Simulation summary

Formula & System & Theory & Remark & Result \\
\hline
Ru(CH2CHCHCH2)(CO)(a) → Ru(CH2CHCHCH2)(a) + CO(a) on the ruthenium (0001) surface & - & harmonic transition-state theory on RPBE//rev-vdW-DF2 & - & log₁₀ of the forward rate constant kf (s⁻¹) at 200 °C 9.4; log₁₀ of the forward rate constant kf (s⁻¹) at 300 °C 10.2; log₁₀ of the forward rate constant kf (s⁻¹) at 400 °C 10.7; log10 of the reverse rate constant in s⁻¹ at 300 °C, per site at unit coverages 8.8 \\
the reaction CCHCHC* → CHCHC* + C* on Mo/Si-terminated tetragonal MoSi2(110) & - & harmonic transition-state theory on r2SCAN+rVV10//rev-vdW-DF2 & the same calculation in rev-vdW-DF2 missed its lab check on barriers; the surface itself rearranges; a much lower path may exist & log₁₀ of the forward rate constant kf (s⁻¹) at 200 °C -9.5; log₁₀ of the forward rate constant kf (s⁻¹) at 300 °C -5.5; log₁₀ of the forward rate constant kf (s⁻¹) at 400 °C -2.7; log10 of the reverse rate constant in s⁻¹ at 300 °C, per site at unit coverages -6.5 \\
reaction SiH3SiH* → SiH3* + SiH* on Si/Ti-terminated C54-TiSi2(131) (axes a < b < c) & - & harmonic transition-state theory on RPBE//rev-vdW-DF2 & an adsorbate has partly split & log₁₀ of the forward rate constant kf (s⁻¹) at 200 °C 11.4; log₁₀ of the forward rate constant kf (s⁻¹) at 300 °C 11.6; log₁₀ of the forward rate constant kf (s⁻¹) at 400 °C 11.8 \\
MoO(NH2)Cl4* → MoOCl4* + NH2* on the Mo/N-terminated β-Mo2N(001) surface & - & harmonic transition-state theory on rev-vdW-DF2 & this method missed its lab check on barriers; the barrier may be too low, as DFT didn't follow the whole path & log₁₀ of the forward rate constant kf (s⁻¹) at 200 °C 8.2; log₁₀ of the forward rate constant kf (s⁻¹) at 300 °C 9.0; log₁₀ of the forward rate constant kf (s⁻¹) at 400 °C 9.5; log10 of the reverse rate constant in s⁻¹ at 300 °C, per site at unit coverages -7.3 \\
SiH2N(CH3)2(a) → N(CH3)2(a) + SiH2(a) on the molybdenum (110) surface & - & harmonic transition-state theory on optB88-vdW//rev-vdW-DF2 & the same calculation in rev-vdW-DF2 missed its lab check on barriers & log₁₀ of the forward rate constant kf (s⁻¹) at 200 °C 9.0; log₁₀ of the forward rate constant kf (s⁻¹) at 300 °C 9.8; log₁₀ of the forward rate constant kf (s⁻¹) at 400 °C 10.3; log10 of the reverse rate constant in s⁻¹ at 300 °C, per site at unit coverages 6.0 \\
Ir(CH2CHCH2)(CO)3* + H* → Ir(CO)3* + CH3CHCH2* on IrAl(110) (Al/Ir termination) & - & harmonic transition-state theory on optB88-vdW//rev-vdW-DF2 & the same calculation in rev-vdW-DF2 missed its lab check on barriers; only an estimate, as no saddle converged & log₁₀(k1/s⁻¹), forward step, per site with θ = 1 for each adsorbed reactant, T = 200 °C 6.6; log₁₀(k1/s⁻¹), forward step, per site with θ = 1 for each adsorbed reactant, T = 300 °C 7.8; log₁₀(k1/s⁻¹), forward step, per site with θ = 1 for each adsorbed reactant, T = 400 °C 8.7; log10 of the reverse rate constant in s⁻¹ at 300 °C, per site at unit coverages 5.8 \\
C2H2 dissociation (C2H2* → 2 CH*) on the Si termination of PtSi(011) (b < a < c setting) & - & harmonic transition-state theory on optB88-vdW//rev-vdW-DF2 & the same calculation in rev-vdW-DF2 missed its lab check on barriers; the surface itself rearranges & log₁₀ of the forward rate constant kf (s⁻¹) at 200 °C -16.2; log₁₀ of the forward rate constant kf (s⁻¹) at 300 °C -11.1; log₁₀ of the forward rate constant kf (s⁻¹) at 400 °C -7.6; log10 of the reverse rate constant in s⁻¹ at 300 °C, per site at unit coverages 4.9; common logarithm of the reaction probability per molecule striking the surface from the gas at 300 °C -8.8 \\
the reaction Ru(EtCp)2* + H* → Ru(EtCp)* + EtCpH* on Ru/Si-terminated CsCl-type RuSi(110) & EtCpH: 1-ethylcyclopentadiene & harmonic transition-state theory on RPBE//rev-vdW-DF2 & the path may rise further; only an estimate, as no saddle converged & log₁₀(k1/s⁻¹), forward step, per site with θ = 1 for each adsorbed reactant, T = 200 °C 8.4; log₁₀(k1/s⁻¹), forward step, per site with θ = 1 for each adsorbed reactant, T = 300 °C 9.1; log₁₀(k1/s⁻¹), forward step, per site with θ = 1 for each adsorbed reactant, T = 400 °C 9.6; log10 of the reverse rate constant in s⁻¹ at 300 °C, per site at unit coverages 9.1 \\
CCHCHCHCCHCHC* dissociation into CHCHCHC* and CCHCHC* on I-precovered Rh(111) (3.0 I/nm²) & 1.01 nm² cell & harmonic transition-state theory on RPBE//rev-vdW-DF2 & - & log₁₀ of the forward rate constant kf (s⁻¹) at 200 °C 4.3; log₁₀ of the forward rate constant kf (s⁻¹) at 300 °C 6.0; log₁₀ of the forward rate constant kf (s⁻¹) at 400 °C 7.2; log10 of the reverse rate constant in s⁻¹ at 300 °C, per site at unit coverages 1.3 \\
CCHCHCHCHC* dissociation to 2 CHCHC* on Ir(111) & - & harmonic transition-state theory on rev-vdW-DF2 & this method missed its lab check on barriers & log₁₀ of the forward rate constant kf (s⁻¹) at 200 °C -2.9; log₁₀ of the forward rate constant kf (s⁻¹) at 300 °C 0.0; log₁₀ of the forward rate constant kf (s⁻¹) at 400 °C 2.1; log10 of the reverse rate constant in s⁻¹ at 300 °C, per site at unit coverages 3.5 \\
reaction AlH2(Me-amd)* → AlH(Me-amd)* + H* on Al/Ni-terminated NiAl(110) & Me-amd: N,N'-dimethylacetamidinate & harmonic transition-state theory on RPBE//rev-vdW-DF2 & - & log₁₀ of the forward rate constant kf (s⁻¹) at 200 °C 12.3; log₁₀ of the forward rate constant kf (s⁻¹) at 300 °C 12.4; log₁₀ of the forward rate constant kf (s⁻¹) at 400 °C 12.5; log10 of the reverse rate constant in s⁻¹ at 300 °C, per site at unit coverages 11.2; common logarithm of the reaction probability per molecule striking the surface from the gas at 300 °C 0.0 \\
the reaction MoOI2* → MoI2* + O* on Si-terminated Mo3Si(110) & - & harmonic transition-state theory on RPBE//rev-vdW-DF2 & the saddle has no imaginary mode on a rigid slab & log₁₀ of the forward rate constant kf (s⁻¹) at 200 °C 3.6; log₁₀ of the forward rate constant kf (s⁻¹) at 300 °C 5.1; log₁₀ of the forward rate constant kf (s⁻¹) at 400 °C 6.2; log10 of the reverse rate constant in s⁻¹ at 300 °C, per site at unit coverages 6.4 \\
reaction (EtCp)* → cyclo[C(CHCH3)CHCHCHCH]* + H* on Ni/Si-terminated NiSi(111) & - & harmonic transition-state theory on RPBE//rev-vdW-DF2 & the barrier may be too low, as DFT didn't follow the whole path & log₁₀ of the forward rate constant kf (s⁻¹) at 200 °C -0.4; log₁₀ of the forward rate constant kf (s⁻¹) at 300 °C 2.0; log₁₀ of the forward rate constant kf (s⁻¹) at 400 °C 3.7; log10 of the reverse rate constant in s⁻¹ at 300 °C, per site at unit coverages 1.8 \\
surface dissociation step COOH* + * → CO2* + H* on Al/Co-terminated CoAl(110) & - & harmonic transition-state theory on RPBE//rev-vdW-DF2 & - & log₁₀ of the forward rate constant kf (s⁻¹) at 200 °C 4.4; log₁₀ of the forward rate constant kf (s⁻¹) at 300 °C 5.9; log₁₀ of the forward rate constant kf (s⁻¹) at 400 °C 7.1; log10 of the reverse rate constant in s⁻¹ at 300 °C, per site at unit coverages 1.5 \\
the reaction Ta(cyclo[CCHCHCHCH])* → Ta* + cyclo[CCHCHCHCH]* on N-terminated ε-TaN(10-11) & - & harmonic transition-state theory on rev-vdW-DF2 & this method missed its lab check on barriers; a much lower path may exist & log₁₀ of the forward rate constant kf (s⁻¹) at 200 °C -12.8; log₁₀ of the forward rate constant kf (s⁻¹) at 300 °C -8.2; log₁₀ of the forward rate constant kf (s⁻¹) at 400 °C -4.9; log10 of the reverse rate constant in s⁻¹ at 300 °C, per site at unit coverages 0.7 \\
CHNH2* → CHNH* + H* on the Si-terminated CoSi2(111) surface & - & harmonic transition-state theory on RPBE//rev-vdW-DF2 & - & log₁₀ of the forward rate constant kf (s⁻¹) at 200 °C 7.2; log₁₀ of the forward rate constant kf (s⁻¹) at 300 °C 8.5; log₁₀ of the forward rate constant kf (s⁻¹) at 400 °C 9.4; log10 of the reverse rate constant in s⁻¹ at 300 °C, per site at unit coverages 5.4 \\
CH3O(ads) → HCHO(ads) + H(ads) on Ni-terminated δ-Ni2Si(100) (axes b < a < c) & - & harmonic transition-state theory on rev-vdW-DF2 & this method missed its lab check on barriers & log₁₀ of the forward rate constant kf (s⁻¹) at 200 °C 3.7; log₁₀ of the forward rate constant kf (s⁻¹) at 300 °C 5.3; log₁₀ of the forward rate constant kf (s⁻¹) at 400 °C 6.5; log10 of the reverse rate constant in s⁻¹ at 300 °C, per site at unit coverages 10.0 \\
reaction TiCl4* + SiH3* → TiCl3* + SiH3Cl* on Si-terminated TiSi(210) (axes b < c < a) & - & harmonic transition-state theory on rev-vdW-DF2 & this method missed its lab check on barriers & log₁₀(k1/s⁻¹), forward step, per site with θ = 1 for each adsorbed reactant, T = 200 °C 4.0; log₁₀(k1/s⁻¹), forward step, per site with θ = 1 for each adsorbed reactant, T = 300 °C 5.6; log₁₀(k1/s⁻¹), forward step, per site with θ = 1 for each adsorbed reactant, T = 400 °C 6.7; log10 of the reverse rate constant in s⁻¹ at 300 °C, per site at unit coverages 6.2 \\